Calculated properties

Crystal & Symmetry & System & Method & Result \\
\hline
Nb-Cu compound NbCu$_{2}$ & P6/mmm & - & HSE06 & electronic density of states near the Fermi level (within about 0.4 eV) 0.307 states/eV per atom \\
zirconium sulfide (Zr$_{2}$S) & Cmcm & - & HSEsol & electronic density of states near the Fermi level (within about 0.4 eV) 0.338 states/eV per atom \\
Nb-V-Ru compound NbVRu & Cm & - & HSE06 & electronic density of states near the Fermi level (within about 0.4 eV) 0.604 states/eV per atom; largest normal-mode wavenumber at the simulation cell's Brillouin-zone center 338.5 cm^-1 \\
Sr$_{2}$Au$_{4}$ZnAgAl$_{4}$ & C2/m & at a pressure of 2 GPa & AM05 & electronic density of states near the Fermi level (within about 0.4 eV) 0.336 states/eV per atom \\